First-principles data

Calculations on Ag5 Al2 Y1 in Immm, No. 71 with DFT-r2SCAN yield a formation energy of -0.15 eV atom⁻¹.
With DFT-r2SCAN, we obtain for Al1 Ca1 Pd2 in R3̄m, No. 166 an imaginary dielectric function ε2 (interband only) at 3 eV of 5.8 and an imaginary dielectric function ε2 (interband only) at 5 eV of 3.8.